rev-vdW-DF2 predicts that the reaction cyclo[C(CC)CHCH(O)CHCH]* → CHCHCH(O)CHCCC* on Ru(10-11) has a C···C distance in the TS, breaking bond of 2.05 Å, an absolute value of the transition-state imaginary frequency, frozen slab of 402 1/cm, a net QTAIM charge on the adsorbate in the transition state of -1.69 e and a zero-point energy correction to the forward activation energy of -0.11 eV.
rev-vdW-DF2 predicts that CHCHCCH* dissociation into CHCHC* and CH* on Rh(211) has a C···C distance in the TS, breaking bond of 2.39 Å, an absolute value of the transition-state imaginary frequency, frozen slab of 145 1/cm, a net QTAIM charge on the adsorbate in the transition state of -0.68 e and a zero-point energy correction to the forward activation energy of -0.03 eV.
rev-vdW-DF2 predicts that cyclo[CCCCHCHCH]_ad → CCHCHCHCC_ad on the (211) surface of Ir has a C···C distance in the TS, breaking bond of 1.81 Å, an absolute value of the transition-state imaginary frequency, frozen slab of 272 1/cm, a net QTAIM charge on the adsorbate in the transition state of -0.72 e and a zero-point energy correction to the forward activation energy of -0.08 eV.
rev-vdW-DF2 gives cyclo[C(C)CCHCHCHCH]_ad → CCHCHCHCHCC_ad on the (110) surface of Mo a C···C distance in the TS, breaking bond of 1.89 Å, an absolute value of the transition-state imaginary frequency, frozen slab of 320 1/cm, a net QTAIM charge on the adsorbate in the transition state of -2.12 e and a zero-point energy correction to the forward activation energy of -0.07 eV.